Ba2GaNbO6 (space group Fm-3m) | HSE06 | formation energy per atom -2.76 eV/atom
Y2CuGa (space group Fm-3m) | MS-PBEl | volume 22.2 Å³ per atom
Hg2Zn2TeS3 (space group Cm) | r2SCAN+D4 | volume 24.4 Å³ per atom
MgMn2O3 (space group Immm) | r2SCAN+rVV10 (remark: not the ground state) | volume 10.4 Å³ per atom
Sc6Ga2O (space group Fm-3m) | MACE-MPA-0 (machine-learned potential) | frequency of the lowest Γ-point optical mode (negative values denote imaginary frequencies) 45.01 cm^-1
Ga2BAlN3As (space group Pm) | DD-r2SCANH+SOC | calculated electronic band gap 1.35 eV
Ni2CuMg3 (space group P-3m1) | mBEEF | volume 14.1 Å³ per atom
SnPb3Se2Te2 (space group Fmm2) | WC | calculated electronic band gap 0.00 eV